{"formula": "NbRu₃", "sg": "P6₃/mmc, #194", "experimental value": "NbRu3 (phase not stated): band gap 0 eV (a metal, no gap)", "xc": "HISS", "calculated band gap [eV]": 0.00}
{"formula": "Cs₄Sn₃PbSb₄", "sg": "P3m1, #156", "xc": "evGW@r2SCAN", "calculated band gap [eV]": 0.32}